Calculated properties

[harmonic transition-state theory on RPBE//rev-vdW-DF2] the reaction Ru(cyclo[C(CH2CH2)CHCHCHCH])(EtCp)* → Ru(EtCp)* + cyclo[C(CH2CH2)CHCHCHCH]* on Ru(10-11): log10 of the rate constant of the forward reaction in s⁻¹ at 200 °C = 10.7, log10 of the rate constant of the forward reaction in s⁻¹ at 300 °C = 11.1, log10 of the rate constant of the forward reaction in s⁻¹ at 400 °C = 11.4, common logarithm of the rate constant of the back reaction in s⁻¹ per site, at 300 °C and unit coverages = 3.2
[harmonic transition-state theory on optB88-vdW//rev-vdW-DF2] the reaction CH2C(O)O* → CHC(O)O* + H* on Mo(110) (remark: the same calculation in rev-vdW-DF2 missed its lab check on barriers): log10 of the rate constant of the forward reaction in s⁻¹ at 200 °C = 2.9, log10 of the rate constant of the forward reaction in s⁻¹ at 300 °C = 4.8, log10 of the rate constant of the forward reaction in s⁻¹ at 400 °C = 6.2, common logarithm of the rate constant of the back reaction in s⁻¹ per site, at 300 °C and unit coverages = 3.8
[harmonic transition-state theory on r2SCAN+rVV10//rev-vdW-DF2] the reaction RhH(PF3)2* + H* → Rh(PF3)2* + H2* on Rh(111) (remark: the same calculation in rev-vdW-DF2 missed its lab check on barriers; a bond is so stretched that an adsorbate may be little more than its pieces; a ligand is bound by another atom than usual; the barrier may be far too high, as the path may not begin at the reactant's lowest pose; no saddle was found on the path; the slab's lower magnetic state isn't used): log10 of the forward reaction rate per site in s⁻¹ at unit coverages and 200 °C = 1.7, log10 of the forward reaction rate per site in s⁻¹ at unit coverages and 300 °C = 4.6, log10 of the forward reaction rate per site in s⁻¹ at unit coverages and 400 °C = 6.6
[harmonic transition-state theory on optB88-vdW//rev-vdW-DF2] surface step Ir(CH2CHCH2)(CO)3* + O* → Ir(CH2CCH2)(CO)3* + OH* on the (111) face of iridium (remark: the same calculation in rev-vdW-DF2 missed its lab check on barriers; a bond is so stretched that an adsorbate may be little more than its pieces; a ligand is bound by another atom than usual; the barrier may be far too high, as the path may not begin at the reactant's lowest pose): log10 of the forward reaction rate per site in s⁻¹ at unit coverages and 200 °C = -1.3, log10 of the forward reaction rate per site in s⁻¹ at unit coverages and 300 °C = 1.3, log10 of the forward reaction rate per site in s⁻¹ at unit coverages and 400 °C = 3.1